L12 GeNi$_{3}$ [Pm$\bar{3}$m] / MACE-MPA-0 (machine-learned potential) / bulk modulus: 189 GPa
tetragonal SiW [P4/nmm], substitutional Ge impurity at the Si site (GeSi), 1 out of 16 / vdW-DF-C09 / density of states within about 0.4 eV of the Fermi level: 0.285 states/eV per atom
monoclinic AsCd$_{2}$Ge$_{2}$P$_{3}$ [C2] / DFT (r2SCAN) / formation energy: -0.16 eV per atom
HfS$_{2}$Te$_{2}$Zr, neutral Zr vacancy defect (VZr) in a sheet, 36-atom host supercell / hybrid DFT (HSE06) (remark: doubtful) / ionization energy: 5.93 eV
Nb [Cccm], (001) surface, 4.8 Å film / hybrid DFT (HSE06) / density of states within about 0.2 eV of the Fermi level: 1.055 states/eV per atom
tetragonal MnNa$_{2}$Se$_{4}$Sn [I$\bar{4}$] / DFT (r2SCAN) / calculated widest gap near the Fermi level: 1.695 eV / calculated gap between filled and empty levels: 1.695 eV
Ba2SrInO [P4/mmm], neutral Ba vacancy, 40-atom cell / HSE03 / density of states within about 0.4 eV of the Fermi level: 0.587 states/eV per atom
rhombohedral Al$_{6}$As$_{5}$GaP$_{2}$ [R3m] / r2SCANh / calculated widest gap near the Fermi level: 2.107 eV / calculated gap between filled and empty levels: 2.107 eV
hexagonal AlGeLa [P$\bar{6}$m2], neutral Al vacancy defect (VAl), 24-atom host supercell / DFT (PBEsol) / density of states within about 0.4 eV of the Fermi level: 0.413 states/eV per atom
rhombohedral NaNdSe$_{2}$ [R$\bar{3}$m] / hybrid DFT (HSE06) / magnetic moment: 0.75 μB per atom
(100) orthorhombic BiCaLi surface [Pnma], slab thickness = 7.7 Å / rMS-RPBEl (remark: doubtful: it includes the strain energy of another functional's geometry) / surface energy: 0.73 J/m²
Cu2HgGeSSe3 [Cm], (010) surface, 4.0 Å film / hybrid DFT (HSE06) / electron affinity: 4.38 eV